Calculated properties

P_In near the HfO2/In-terminated InP(001) interface (3.6 Å into the InP from interface 1, the upper cation-terminated (001) face of InP against HfO2, at a site bonded to 4 P) was studied in TASK (remark: one site in one model; a metastable level in HSE06; includes a wider rearrangement of the stack; its depth differs with its charge; the same calculation in HSE06 missed its lab check), where its transition level above valence band of InP (+2/+1) equals 1.26 eV and its transition level above valence band of InP (+1/0) equals 1.02 eV.